DFT results

When the (0001) La4S2Cl3 surface (space group P-3m1) is calculated with r2SCAN+rVV10, the E_vac − EF is 3.89 eV.

When Na3Sr2SbO6 (space group Fddd) is calculated with the study of doping limits (r2SCAN, against HSE06's band edges), the p-type doping limit above the VBM is 1.29 eV and the n-type Fermi-level limit below EC is 1.25 eV.

When AlB2-type ThNi2 is calculated with r²SCAN, the formation energy per atom is -0.37 eV per atom.

When AgSbS (space group Pnma) is calculated with HSE06, the theoretical smallest valence-to-conduction band separation at the same k-point is 0.86 eV and the theoretical band gap in the presence of spin-orbit coupling is 0.70 eV.

When YCoPO (space group P4/nmm) is calculated with r²SCAN, the rigidity modulus is 63 GPa and the E is 160 GPa.

When rhombohedral Sb2Se3 is calculated with HSE06, the theoretical smallest valence-to-conduction band separation at the same k-point is 0.16 eV. Measurements on Sb2Se3 (phase not stated) find a smallest direct gap of 1.17 eV (polycrystal, stoichiometric).

We ran r²SCAN on GaBF4 (space group I-42m) and found that its formation energy per atom is -2.62 eV per atom.

When the (11-20) surface of V2Ru3Be (space group P-3m1) (sites: 2) is calculated with the study of adsorption in the RPA (on RPBE's orbitals and structures), the RPA site-preference energy of CO (top minus best other site) is -0.22 eV.